HSE06@PBE run on ordered Mg0.5Zn0.5O [P3m1], (11-20)-oriented surface, d_slab = 8.2 Å finished: electron affinity (EA) = 3.41 eV
DFT (PBE) run on BP, neutral P vacancy in a sheet, 32-atom cell finished: workfunction = 4.47 eV